Computed values

At the rev-vdW-DF2 level, the band of the rock of CH3 bonded to N (the 3rd highest in wavenumber of 3 such; 2 modes per cell) at the reacting site before the step O-Hf(C5H5)(NMe2)(OH)* + H2O → O-Hf(C5H5)(OH)2* + HNMe2 (earlier: HfCp(NMe2)3 binds at O-H and loses NMe2 as HNMe2, then H2O replaces the grafted group's NMe2 with OH, releasing HNMe2) on α-cristobalite SiO2(101) with 4.9 single silanols per nm² (1.6 nm² cell) (remark: such values missed their lab check in r2SCAN+rVV10) shows a harmonic wavenumber (intensity-weighted mean) of 1046 cm-1.